formula	space group	system	theory	remark	surface energy per unit area [J m-2]
TiRe	Pm-3m	(211) surface	DFT (r2SCAN)	-	3.10
Bi5Pd6Ca3	Pmmn, #59	(101)-oriented surface	DFT (r2SCAN)	-	0.67
Pb3(AsO4)2	R-3m	(10-11) surface	DFT (r2SCAN)	may be polar	0.66
Ti5N4	R-3m	(10-17) surface	DFT (r2SCAN)	-	1.71
Ga2Co15Sm2	R-3m, #166	(01-12)-oriented surface	DFT (r2SCAN)	-	1.95
scandium thiophosphate	P-1, #2	(01-1)-oriented surface	r²SCAN+rVV10	-	0.17
HgAgF4	I4/mcm, #140	(213)-oriented surface	DFT (r2SCAN)	may be polar	0.51
TiGeSi	C2/c, #15	(130)-oriented surface	DFT (r2SCAN)	-	1.52